Simulation summary

According to an optimally tuned hybrid (PBE-based), Cd2In2O5 (R3m) has an optimally tuned short-range exact-exchange fraction of 24.4 % and a spread of the Wannier function used for tuning of 1.12 Å².